Within HISS, an O vacancy near the interface of amorphous Al2O3 on monolayer WSe2 (4.3 Å into the amorphous Al2O3 from interface 2, at a site bonded to 3 Al) (remark: one site in one model; one charge is only metastable; includes a wider rearrangement of the stack; the defect moves or rebonds away from this site; not converged with the cell's size; a lower structure may be missing; the same calculation in HSE06 missed its lab check) is found to have a thermodynamic charge transition level ε(+2/+1) relative to the valence band maximum of monolayer WSe$_{2}$ of 3.31 eV and a thermodynamic charge transition level ε(+2/0) relative to the valence band maximum of monolayer WSe$_{2}$ of 2.36 eV.